Relaxed structures from a DFT study of interstitial Si near the interface of HfO2/SiO2 on Si(001)

They can include metastable forms and reference structures, such as a clean host or a free molecule. Learned potentials proposed many of the starting structures, and made any amorphous part.

A periodic cell (H8Hf66O260Si245, charge +1, net moment 1 μB), relaxed in HSE06:
579
Lattice="10.8885 10.8885 0 -10.8885 10.8885 0 1.0762 -0.3654 37.9438" pbc="T T T"
O -8.033 13.611 0.147
O 2.86 13.612 0.148
O -2.558 8.108 0.215
O -2.561 18.994 0.213
Si -1.422 9.266 0.284
Si -6.857 14.735 0.298
Si 4.034 14.738 0.292
Si -1.422 20.15 0.281
Si 1.598 1.723 0.418
Si 2.013 7.054 0.392
Si -6.777 9.386 0.426
Si 4.112 9.388 0.429
Si 1.601 12.617 0.424
Si 2.011 17.941 0.381
Si -3.676 6.97 0.51
Si -3.681 17.858 0.511
Si -1.705 3.572 0.622
Si -3.38 12.679 0.579
Si 7.511 12.685 0.59
Si -1.71 14.458 0.618
Si 0.251 8.148 1.556
Si -8.055 10.939 1.619
Si 2.835 10.942 1.62
Si 0.25 19.033 1.553
Si 3.032 5.457 1.726
Si -5.249 8.193 1.748
Si -2.405 10.904 1.723
Si 8.485 10.902 1.722
Si -5.214 13.665 1.662
Si 5.675 13.67 1.665
Si 3.031 16.347 1.72
Si -2.569 5.383 1.808
Si 5.639 8.194 1.751
Si -2.572 16.269 1.805
Si 0.108 2.759 1.854
Si 0.105 13.651 1.854
Si -1.094 6.793 2.999
Si -9.353 9.533 2.997
Si 1.537 9.536 2.998
Si -3.852 9.569 3.049
Si 7.037 9.569 3.05
Si -6.614 12.263 2.977
Si 4.275 12.266 2.977
Si -1.095 17.678 2.996
Si 1.564 4.154 3.068
Si -6.541 6.799 3.123
Si 4.349 6.799 3.127
Si 1.563 15.046 3.065
Si -1.097 1.29 3.19
Si -3.959 4.107 3.159
Si -1.099 12.181 3.19
Si -3.96 14.992 3.156
Si -2.534 2.706 4.43
Si 0.22 5.487 4.438
Si -7.97 8.189 4.379
Si -2.478 8.164 4.367
Si 2.919 8.191 4.379
Si -5.255 10.915 4.38
Si 5.634 10.916 4.38
Si -7.954 13.626 4.373
Si -2.534 13.595 4.43
Si 2.931 13.628 4.371
Si 0.219 16.375 4.436
Si -2.477 19.05 4.365
Si -5.24 5.468 4.532
Si -10.625 10.834 4.49
Si 0.264 10.837 4.489
Si -5.238 16.354 4.531
Si -1.151 4.09 5.763
Si 4.258 4.08 5.793
Si -3.826 6.836 5.795
Si 1.576 6.846 5.77
Si -6.598 9.542 5.752
Si -1.145 9.499 5.785
Si 4.29 9.543 5.752
Si -9.276 12.258 5.778
Si -3.9 12.252 5.769
Si 1.611 12.261 5.778
Si 6.987 12.251 5.77
Si -1.151 14.978 5.763
Si 4.255 14.97 5.791
Si -3.824 17.722 5.795
Si 1.574 17.732 5.769
Si -1.146 20.383 5.785
Si 0.22 2.727 7.117
Si 2.92 5.475 7.121
Si -5.221 8.192 7.126
Si 5.667 8.19 7.123
Si -7.93 10.905 7.148
Si -2.517 10.889 7.099
Si 2.956 10.906 7.146
Si 8.368 10.884 7.098
Si -5.243 13.618 7.126
Si 0.218 13.617 7.12
Si 5.64 13.617 7.123
Si 2.915 16.361 7.122
Si -2.491 5.448 7.15
Si 0.215 8.161 7.15
Si -2.489 16.336 7.152
Si 0.213 19.044 7.151
Si -1.167 1.36 8.455
Si -3.887 4.081 8.476
Si 1.57 4.117 8.466
Si -6.589 6.809 8.474
Si -1.136 6.809 8.515
Si 4.303 6.812 8.477
Si -9.311 9.526 8.48
Si -3.851 9.549 8.482
Si 1.577 9.532 8.483
Si 7.033 9.545 8.483
Si -6.565 12.266 8.506
Si -1.167 12.254 8.463
Si 4.318 12.267 8.505
Si -3.883 14.972 8.483
Si 1.564 15.004 8.473
Si -1.138 17.694 8.521
Si 2.964 2.789 9.81
Si -5.235 5.445 9.84
Si 5.658 5.449 9.845
Si -7.931 8.18 9.84
Si 2.96 8.186 9.841
Si -5.181 10.913 9.848
Si 0.174 10.871 9.812
Si 5.699 10.912 9.846
Si 11.062 10.864 9.804
Si -2.535 13.601 9.841
Si 8.349 13.594 9.827
Si 2.957 13.672 9.815
Si 0.222 5.446 9.857
Si -2.512 8.18 9.854
Si 8.372 8.176 9.857
Si 0.215 16.33 9.869
Si 1.574 1.378 11.032
Si 1.565 12.273 11.053
Si -1.195 4.087 11.152
Si 4.325 4.106 11.248
Si -3.889 6.817 11.187
Si 1.592 6.824 11.193
Si 6.996 6.82 11.203
Si -6.516 9.529 11.169
Si -1.177 9.54 11.244
Si 4.363 9.54 11.179
Si 9.71 9.536 11.239
Si -1.202 14.982 11.182
Si 4.32 14.991 11.244
Si 1.589 17.708 11.198
Si -3.855 12.249 11.27
Si 7.031 12.244 11.261
Si 0.177 2.652 12.377
Si -7.9 10.981 12.355
Si 2.975 10.982 12.379
Si 0.172 13.546 12.41
Si -2.531 5.466 12.531
Si 2.974 5.52 12.575
Si -5.191 8.173 12.605
Si 0.227 8.174 12.553
Si 5.692 8.188 12.613
Si -5.204 13.623 12.639
Si 5.682 13.616 12.627
Si -2.543 16.365 12.567
Si 2.969 16.398 12.578
Si 0.221 19.061 12.554
Si -2.552 10.849 12.677
Si 8.334 10.846 12.669
Si 1.529 4.039 13.646
Si -9.198 9.607 13.681
Si 1.675 9.608 13.712
Si 1.525 14.938 13.682
Si -1.15 6.814 13.902
Si -6.602 12.201 13.899
Si -1.102 12.214 13.905
Si 4.281 12.214 13.908
Si 9.8 12.211 13.873
Si -1.154 17.723 13.932
Si -3.849 4.119 13.968
Si -6.615 6.9 14.011
Si 4.26 6.928 14.018
Si -3.873 15.019 14.008
Si -3.877 9.475 14.126
Si 7.013 9.486 14.137
Si 2.616 2.523 15.009
Si 0.058 5.17 15.021
Si 2.612 13.414 15.038
Si 0.58 0.187 15.09
Si -2.144 2.965 15.135
Si -7.596 8.755 15.146
Si 0.566 11.074 15.127
Si 0.045 16.073 15.052
Si 3.292 8.784 15.179
Si -5.79 10.393 15.196
Si 5.103 10.413 15.203
Si -2.161 13.86 15.166
Si -5.004 5.742 15.269
Si 5.859 5.782 15.29
Si -2.644 7.837 15.438
Si 8.243 7.863 15.477
O 1.568 1.397 15.571
O -1.03 4.072 15.636
O 1.566 12.281 15.578
O -1.049 14.976 15.652
O -3.824 6.759 15.752
O 7.068 6.773 15.756
H 0.859 5.784 16.103
H 0.821 16.685 16.152
O 3.027 3.392 16.324
O 3.009 14.242 16.38
O 0.322 10.244 16.526
O -2.713 13.095 16.504
O 8.171 13.083 16.461
O 0.308 21.103 16.465
H -5.523 10.81 16.603
H 5.373 10.832 16.609
O 2.483 19.484 16.597
O 5.117 5.435 16.701
O 2.518 8.666 16.654
O 5.184 16.184 16.67
O -1.971 8.093 16.93
O -2.013 19.008 16.99
Si 1.288 20.22 17.422
Si 1.303 9.364 17.488
Si 2.586 3.41 17.873
O -0.827 5.91 17.922
Si 2.554 14.299 17.925
O -4.419 14.465 17.873
Si -3.034 13.638 17.989
Si 7.875 13.554 17.971
O 6.428 14.283 17.956
O -0.89 16.845 18.029
O 1.063 3.982 18.059
Si 5.305 4.669 18.096
Si -1.064 7.494 18.142
O 1.05 14.925 18.084
Si 5.32 15.451 18.084
O 0.367 8.238 18.173
Si -1.099 18.438 18.213
O 0.352 19.141 18.172
O -8.207 12.792 18.42
O -1.693 3.498 18.453
O -8.903 10.254 18.548
O 2.607 12.813 18.53
O -1.678 14.398 18.488
O 3.814 4.217 18.584
Si -0.399 4.495 18.588
O 3.816 15.094 18.6
O 1.96 10.268 18.66
Si -0.408 15.421 18.652
O 7.631 12.305 18.938
O -3.441 12.44 18.971
O -4.905 5.501 19.236
O 5.917 5.58 19.291
Si -8.801 11.641 19.351
Si 2.017 11.664 19.473
O -1.794 7.681 19.607
O -1.771 18.74 19.695
O 0.596 1.271 19.781
O 0.499 12.133 19.843
O 6.741 10.055 19.979
O -4.294 10.165 20.015
O -0.227 4.734 20.174
O -0.198 15.645 20.229
Si 7.629 11.397 20.256
Si -3.419 11.517 20.275
O 9.216 11.09 20.536
O -1.841 11.188 20.514
O -7.891 11.445 20.666
Si -4.583 5.16 20.775
O 2.888 11.52 20.821
Si -4.537 16.085 20.803
Si -0.378 1.013 21.019
Si -0.532 11.941 21.043
O -3.096 15.442 21.095
O -3.124 4.619 21.209
Si -1.633 7.938 21.196
Hf -4.906 8.796 21.266
Hf 5.981 8.798 21.275
Si -1.693 18.924 21.305
O 5.195 15.028 21.386
O -5.645 15.053 21.424
O -4.67 6.625 21.477
O 6.334 6.663 21.512
O -0.552 8.975 21.614
O 7.123 12.104 21.61
O -3.915 12.221 21.644
O 3.222 5.792 21.666
O 3.227 16.717 21.658
Hf -1.18 4.439 21.793
Hf -1.207 15.371 21.831
O -0.792 2.381 21.869
O -6.755 8.328 21.89
O 4.133 8.256 21.889
O -3.053 8.402 21.909
O -0.861 13.326 21.887
O -0.634 19.912 21.894
O 2.782 3.186 22.058
Si 3.84 4.384 22.149
O -1.473 6.565 22.121
O 7.799 8.551 22.067
O 2.783 14.084 22.139
O -1.587 17.483 22.094
O 1.59 18.747 22.123
O 0.482 0.344 22.241
O 1.535 7.722 22.166
Si 3.821 15.298 22.168
O 0.157 11.199 22.311
Si 3.001 7.217 22.377
Si 3.02 18.147 22.368
Hf -7.92 11.989 22.548
O 5.424 10.271 22.551
Hf 3.1 11.973 22.72
O -5.18 10.078 22.754
O 0.342 4.752 23.125
Hf 0.711 9.302 23.104
Hf -3.403 6.529 23.179
O 2.611 10.004 23.245
O 0.351 15.72 23.162
Hf 0.767 20.193 23.214
Hf 7.538 6.653 23.341
O -8.16 10.115 23.476
Hf -4.178 11.714 23.521
Hf 6.57 11.758 23.486
O -6.229 12.54 23.549
O 4.858 12.815 23.546
O 1.567 12.736 23.705
O 1.614 1.884 23.779
O 3.819 4.554 23.817
O -4.477 4.932 23.804
O 3.796 15.506 23.825
O -4.472 15.911 23.834
Hf -0.421 1.61 23.938
Hf -0.471 12.45 23.939
O -2.088 4.976 23.955
O 3.322 7.214 24.045
O -5.061 7.499 24.007
O 8.432 12.941 23.974
O -2.477 12.988 23.99
O -2.082 15.801 23.961
O 3.31 18.128 24.034
O 5.84 7.619 24.064
Hf 4.44 9.23 24.122
Hf 1.829 3.865 24.195
Hf -6.401 9.154 24.212
Hf 1.809 14.733 24.186
Hf -0.438 6.108 24.603
O -2.482 7.804 24.63
O 0.511 7.912 24.648
Si -2.757 9.529 24.681
O -0.106 10.663 24.75
O 10.66 10.678 24.7
Hf -0.505 16.958 24.722
O 0.572 18.747 24.683
O -2.188 18.361 24.789
O 6.224 10.178 24.868
Hf 4.99 5.93 24.994
Hf -3.438 14.529 25.024
Hf 7.507 14.513 25.021
Hf 5.016 16.76 25.004
O 3.707 11.209 25.096
O -4.375 9.811 25.162
O 0.091 3.07 25.276
O 0.101 13.939 25.264
O 1.325 5.541 25.381
O -4.404 12.605 25.402
O -6.555 10.922 25.527
O 6.581 12.581 25.482
O 1.317 16.359 25.467
Hf -6.408 13.115 25.62
Hf 4.517 13.064 25.697
O 2.67 3.07 25.898
O 2.707 13.9 25.887
O -5.381 14.899 25.943
Hf 2.128 7.348 26.03
O 3.682 8.778 26.021
O 5.581 14.876 25.951
O -7.222 8.636 26.072
Hf 2.118 18.162 26.051
O -2.079 9.574 26.243
O -4.197 6.238 26.323
O 6.666 6.309 26.317
O -1.188 6.097 26.415
O 3.694 6.038 26.51
O 8.655 9.799 26.495
O 3.704 16.839 26.503
O -1.127 16.911 26.609
Hf 6.873 10.682 26.718
O 1.54 0.766 26.819
Hf 8.305 7.625 26.788
Hf -0.303 10.471 26.795
Hf 10.576 10.465 26.794
O -2.9 3.744 26.919
Hf -2.619 7.523 26.883
O 1.274 9.122 26.908
Hf 3.042 10.475 26.945
O 1.484 11.676 26.912
O -2.968 14.676 26.923
O 1.28 19.992 26.928
O -0.972 12.348 27.047
O -0.912 1.475 27.077
Hf -7.854 10.337 27.061
Hf -4.816 10.68 27.058
Hf 0.975 2.697 27.193
Hf 0.904 13.612 27.179
O 4.712 11.79 27.347
O -6.32 12.233 27.482
O 6.536 8.889 27.566
O -4.164 8.8 27.668
Hf 6.492 15.755 27.898
Hf -4.382 15.929 27.916
O -0.935 18.823 28.048
O 1.876 6.895 28.06
O -0.941 7.849 28.119
O 1.934 17.783 28.107
O -0.493 3.959 28.186
O 7.278 12.045 28.17
O -3.769 12.088 28.166
O -0.559 14.789 28.197
Hf -2.101 13.36 28.35
O 2.207 14.671 28.335
O 2.259 3.797 28.351
Hf 8.888 13.403 28.395
Hf 3.371 5.517 28.543
O -2.861 6.124 28.546
O 4.891 14.553 28.481
Hf 3.362 16.335 28.505
O 4.889 3.93 28.588
O -2.88 17.124 28.562
Hf -0.921 5.847 28.846
O -5.676 6.37 28.83
O 5.182 6.537 28.825
Hf -0.954 16.732 28.763
O 2.782 9.704 28.902
O -0.309 10.304 28.861
O 10.617 10.348 28.856
Hf 0.811 8.502 29.009
O -8.212 9.735 29.021
Hf 0.776 19.389 29.026
Hf 5.592 12.75 29.218
Hf -5.325 13.026 29.191
O 0.936 1.871 29.347
Hf -5.079 8.262 29.394
Hf 5.776 8.425 29.41
O -5.517 10.395 29.356
O 0.894 12.757 29.375
O -3.599 14.426 29.416
O 7.293 14.352 29.417
O 5.402 10.544 29.683
O 3.71 12.403 29.893
O -7.091 12.445 30.004
O 0.151 17.789 30.129
Hf 2.344 2.983 30.238
O 0.211 6.919 30.169
O -1.673 12.747 30.233
Hf 2.335 13.853 30.225
O 9.278 12.794 30.282
O 2.866 5.13 30.408
O -3.495 8.145 30.423
O 7.375 8.239 30.404
O 2.893 15.98 30.388
Hf -7.174 10.405 30.533
Hf 3.586 10.393 30.559
Hf -0.037 11.378 30.577
Hf 10.888 11.373 30.601
O -1.345 4.69 30.764
O -1.346 15.535 30.77
O 4.435 8.539 30.933
O -6.362 8.553 30.947
O 0.873 9.373 30.893
O 0.748 20.236 30.922
O 5.84 13.392 31.251
O -5.036 13.47 31.272
Hf 7.91 14.138 31.419
Hf -2.964 14.156 31.419
O 1.928 0.849 31.59
O 1.925 11.745 31.606
O 1.042 3.699 31.673
O 1.057 14.575 31.683
Si -0.313 4.518 31.995
Si -3.168 8.403 31.978
Si 7.699 8.416 31.974
Si -0.308 15.384 31.989
O 3.484 3.403 32.102
O -3.816 4.937 32.102
O 3.497 14.274 32.079
O -3.804 15.843 32.111
O -1.7 7.866 32.239
Hf 0.286 7.884 32.188
O 2.411 18.113 32.243
O -1.746 18.709 32.242
Hf 0.235 18.74 32.188
O 2.405 7.232 32.28
O -3.425 9.962 32.302
O 7.472 9.963 32.347
O -1.021 11.013 32.285
O 9.872 11.033 32.296
Hf 2.511 5.208 32.495
Si -6.072 13.51 32.532
Si 4.816 13.482 32.523
Hf 2.518 16.083 32.473
O -3.091 12.605 32.627
O 7.792 12.606 32.641
O 0.357 16.694 32.641
O 0.351 5.824 32.653
O -7.683 9.85 32.673
O 3.168 9.845 32.716
O -4.362 7.6 32.819
O 6.485 7.609 32.788
O -6.639 12.009 32.847
Si -2.494 11.149 32.929
Si 8.405 11.156 32.95
O 4.231 11.996 32.863
O 4.724 5.963 32.962
Hf -6.833 7.963 32.983
Hf 4.064 7.974 32.989
Si -8.156 11.368 32.979
Si 2.712 11.371 33.005
O 4.74 16.856 32.962
O -1.134 3.609 33.089
Si -4.501 5.948 33.127
Si 6.372 5.955 33.123
O -1.125 14.48 33.092
O -5.467 14.2 33.873
O 5.421 14.185 33.859
O 0.302 8.736 33.968
O 0.28 19.608 33.958
O 1.924 0.785 34.302
O 1.898 11.687 34.32
O 2.439 5.229 34.448
O 2.448 16.117 34.427
O -3.69 5.824 34.534
O 7.17 5.858 34.538
O -2.651 10.959 34.547
O 8.26 10.973 34.567
Si -0.907 3.439 34.754
O 3.424 7.637 34.839
Si -0.913 14.325 34.757
O 3.406 18.531 34.828
O 0.615 2.872 35.083
O 0.613 13.782 35.101
O 3.479 2.524 35.337
O -1.246 4.911 35.309
O -1.623 7.46 35.266
O -2.102 13.385 35.266
O 3.477 13.418 35.337
O 8.783 13.404 35.269
O -1.278 15.795 35.301
O -1.636 18.348 35.271
Si -0.136 8.148 35.397
Si -5.787 13.677 35.4
Si 5.102 13.677 35.393
Si -0.145 19.026 35.394
Si 1.951 1.942 35.452
Si -2.396 6.057 35.502
Si 2.45 6.478 35.469
O -4.697 12.456 35.532
O 6.193 12.458 35.533
Si 1.945 12.847 35.464
Si -2.418 16.95 35.503
Si 2.442 17.361 35.456
Si -3.087 12.127 35.575
Si 7.806 12.141 35.584
O 0.932 17.874 35.737
O 0.945 7.004 35.753
O -0.091 9.228 36.633
O -5.46 14.682 36.638
O 5.428 14.684 36.63
O -0.086 20.106 36.629
O 1.869 1.245 36.908
O 2.872 5.906 36.926
O 1.866 12.146 36.918
O 2.868 16.795 36.914
O -3.021 5.995 36.995
O -3.035 16.885 36.998
O -2.741 11.673 37.072
O 8.148 11.688 37.081
H -0.158 3.623 37.23
H -5.057 9.59 37.156
H 5.832 9.589 37.158
H -0.162 14.518 37.229
O -6.786 7.89 37.897
O 4.102 7.892 37.906
